When AlGa2Ag (P3m1, #156) is calculated with r²SCAN, the worst-axis ρ_0λ is 8.25 ×10⁻¹⁶ Ω m². We ran r²SCAN on Ti6VRu5 (Immm) and found that its worst-axis ρ_0λ is 24.8 ×10⁻¹⁶ Ω m². We ran r²SCAN on Y4GeSe2S (P2/m, #10) and found that its worst-axis ρ_0λ is 25.0 ×10⁻¹⁶ Ω m². We ran r²SCAN on CuMgLaSi2 (I-4m2, #119) and found that its worst-axis ρ_0λ is 29.6 ×10⁻¹⁶ Ω m². We ran r²SCAN on Ni6Mg6Ca (Immm, #71) and found that its worst-axis ρ_0λ is 16.8 ×10⁻¹⁶ Ω m². We ran r²SCAN on Fe2MnSi (P4/mmm) and found that its worst-axis ρ_0λ is 23.5 ×10⁻¹⁶ Ω m² and its current spin polarization is -12 %. When InZnLa6 (I4/mmm, #139) is calculated with r²SCAN, the worst-axis ρ_0λ is 79.2 ×10⁻¹⁶ Ω m². When Rh2IrZn8 (Immm) is calculated with r²SCAN, the worst-axis ρ_0λ is 33.2 ×10⁻¹⁶ Ω m².